crystal & symmetry & system & method & static permittivity entered in the AMSET transport calculation & effective polar phonon energy [meV] \\
\hline
Th3P4-type Th$_3$As$_4$ & - & temperature: 600, bands: hse06, carriers: electrons, doping: 19 & phonons at Γ and the response to a field (r2SCAN) & 34.0 & 24 \\
NaTl$_6$In$_7$S$_{14}$ & R-3, no. 148 & temperature: 600, bands: hse06, carriers: electrons, doping: 19 & phonons at Γ and the response to a field (r2SCAN) & 32.2 & 26 \\
Ag2PdO3 & Cm & temperature: 900, bands: hse06, carriers: electrons, doping: 19 & phonons at Γ and the response to a field (r2SCAN) & 15.4 & 34 \\
Si4TeS2 & Pmn21 & temperature: 900, bands: hse06, carriers: holes, doping: 19 & phonons at Γ and the response to a field (r2SCAN+rVV10) & 11.7 & 25 \\
Y$_4$NiRh$_3$BiTe$_3$ & R3m, no. 160 & temperature: 600, bands: hse06, carriers: holes, doping: 19 & phonons at Γ and the response to a field (r2SCAN+rVV10) & 20.2 & 23 \\
Cu$_2$TiSe$_3$ & C222, no. 21 & temperature: 600, bands: hse06, carriers: holes, doping: 19 & phonons at Γ and the response to a field (r2SCAN+rVV10) & 10.4 & 23 \\
Sn$_3$TeSe$_2$ & Pnma, no. 62 & temperature: 600, bands: hse06, carriers: electrons, doping: 19 & phonons at Γ and the response to a field (r2SCAN+rVV10) & 33.0 & 19 \\
rhombohedral Bi$_2$Te$_3$ & - & temperature: 300, bands: hse06, carriers: electrons, doping: 19 & phonons at Γ and the response to a field (r2SCAN+rVV10) & 73.5 & 16 \\
Ag$_2$ZnGeTe$_4$ & I-4, no. 82 & temperature: 300, bands: hse06, carriers: electrons, doping: 19 & phonons at Γ and the response to a field (r2SCAN) & 13.9 & 19 \\
CuAu$_3$Ga$_2$Al$_2$Te$_8$ & P2, no. 3 & - & phonons at Γ and the response to a field (r2SCAN+rVV10) & 11.4 & 18 \\
Pb$_4$MgSe$_5$ & I4, no. 79 & temperature: 600, bands: hse06, carriers: electrons, doping: 19 & phonons at Γ and the response to a field (r2SCAN+rVV10) & 77.6 & 20 \\
sulvanite-type Cu$_3$TaTe$_4$ & - & temperature: 300, bands: hse06, carriers: holes, doping: 19 & phonons at Γ and the response to a field (r2SCAN+rVV10) & 9.1 & 17 \\
ordered In$_{0.5}$Ga$_{0.5}$N & I-42d, no. 122 & temperature: 300, bands: hse06, carriers: holes, doping: 19 & phonons at Γ and the response to a field (r2SCAN+rVV10) & 11.9 & 77 \\
BiGeTe$_3$ & R-3, no. 148 & temperature: 900, bands: hse06, carriers: holes, doping: 19 & phonons at Γ and the response to a field (r2SCAN+rVV10) & 27.8 & 15 \\
ilmenite-type CuVO$_3$ & R-3, no. 148 & - & phonons at Γ and the response to a field (r2SCAN) & 36.5 & 52 \\
Ag$_2$AuGe$_2$Si$_3$P$_6$ & I-42m, no. 121 & temperature: 900, bands: hse06, carriers: holes, doping: 19 & phonons at Γ and the response to a field (r2SCAN) & 20.1 & 16 \\